Calculated properties

| crystal | space group | functional | enthalpy of formation [eV/atom] |
|---|---|---|---|
| C16H14CuO6 | P21/c | r2SCAN+rVV10 | -0.33 |
| CsBa2PuO5 | Immm | r2SCAN+U | -2.88 |
| K3CeNp2S6 (potassium cerium neptunium sulfide) | C2/m, no. 12 | r2SCAN+rVV10 | -2.01 |
| Fe6Ge2C | P4/mmm | r²SCAN | 0.09 |
| Nb6W5Mo | Immm | r²SCAN | -0.05 |
| Y-In-Al compound Y6InAl2 | Immm, no. 71 | r²SCAN | -0.39 |
| Rb3Np3ZrSe8 | R-3m | r2SCAN+rVV10 | -1.75 |
| RbSrInCl6 (rubidium strontium indium chloride) | P-31c, no. 163 | r2SCAN+rVV10 | -2.12 |